When the ligand transfer F* + HfCl4 → Cl* + HfFCl3, which hands Cl to a top La atom (originally bonded to 9 F) on LaF3(0001) (1.33 nm² cell) is calculated with r2SCAN+rVV10, the Bader charge of the reacting La atom at the transition state is 2.35 e, the Bader charge of the reacting F atom at the transition state is -0.78 e, the Bader charge of the reacting Hf atom at the transition state is 2.61 e and the Bader charge of the reacting Cl atom at the transition state is -0.71 e.